Calculated properties

PET-OMAD-S+D3(BJ) (machine-learned potential) gives rhombohedral SnCdO₃ (+2% uniaxial strain along [11-20], other dimensions held) a strain-induced change in total energy of 4.050 meV atom⁻¹ and a uniaxial tensile stress (negative in compression) of 5.008 GPa.

vdW-DF3-opt2 predicts that 6R-TaSe₂ has an average DOS within approximately ±0.2 eV of the Fermi level of 0.637 states/eV per atom.

rev-vdW-DF2 gives NbScF₈ (Amm2, no. 38) a median photon energy of the optical transitions of 9.069 eV.

OFR2 predicts that AgPd₂Zn (Fm3̄m, no. 225) (on the lattice of MgPd2Ag) has an average DOS within approximately ±0.2 eV of the Fermi level of 0.211 states/eV per atom and a mean Fermi speed of 8.754 10⁵ m/s.

DFT-PBEsol gives GaAlCu₂Y (I4mm, no. 107) (at 5 GPa) a lattice constant a of 4.070 Å, a cell length c of 9.698 Å, a volumetric mass density of 6.466 g/cm3, a mean nearest-neighbour (NN) spacing of 2.516 Å, a shortest Y nearest-neighbour distance of 3.114 Å and a distance from yttrium to the furthest atom in its first coordination sphere of 3.179 Å.

PET-OMat-S (machine-learned potential) gives CdAlZn₆Ca₈ (Cmmm, no. 65) (remark: without LO-TO splitting) a highest optical phonon frequency at Γ of 213 cm-1.

hybrid DFT (HSE06) gives Hf2AuAl (I4/mmm) an average DOS within approximately ±0.2 eV of the Fermi level of 0.656 states/eV per atom and a mean Fermi speed of 5.485 10⁵ m/s.

DFT-PBEsol predicts that MoBaSe₄ (I4₁/a, no. 88) has an enthalpy of formation of -0.77 eV atom⁻¹.

DFT (r2SCAN) gives Pt₃Mo (R3̄m, no. 166) a volume per atom of 15.3 Å3/atom.

HISS+SOC predicts that LuHgSn2 (P4/nmm) has a calculated energy band gap of 0.00 eV.

HSE06+D3(BJ) gives C24H10F24N10Rh2 (P-1) (at 0.5 GPa) (remark: doubtful: the cell isn't fully relaxed; without LO-TO splitting) a highest optical phonon frequency at Γ of 3331 cm-1.

DFT (r2SCAN) predicts that MgHgS₂ (R3m, no. 160) has a minimum optical phonon frequency ω_min at the Γ point (imaginary modes negative) of 43.98 cm-1.